Calculations on a Zn atom (neighbours O at 1.88, 1.92, 2.06 and 2.08 Å; nearest metal Zn at 3.03 Å; 2.51 Å from the defect) at interstitial H (charge +1; as a hydroxyl; nearest metals Zn at 2.5 Å, Ga at 2.5 Å, In at 2.6 Å, In at 3.4 Å and In at 3.4 Å) in a-InGaZnO₄ with r2SCAN (remark: such values missed their lab check; a learned potential made the glass) yield a quadrupole coupling C_Q of ⁶⁷Zn of -29.5 MHz and a field-gradient asymmetry η of 0.56.